First-principles data

| Formula | Space group | Case | Functional | Result |
|---|---|---|---|---|
| MoCoSi | Cmcm | - | r²SCAN | magnetization M 0.0 μB/atom |
| CsTaB2O6 | Amm2 | gap: HSE06, wavelength: 589, thickness: 500 | an independent-particle absorption spectrum (r2SCAN, shifted to HSE06's gap) | Abbe's number 35.8 |
| Lu3ScO6 | R-3 | - | TASK | calculated difference between the minimum direct gap and the fundamental gap with the TASK functional 0.00 eV |
| CaHF | P4/nmm | - | HSE06 | calculated band gap 3.8 eV |